Computed values

Mn7C in R-3; DFT-r2SCAN; net spin moment 0.00 μB/atom
BBi in P21/m; r2SCAN+rVV10; net spin moment 0.00 μB/atom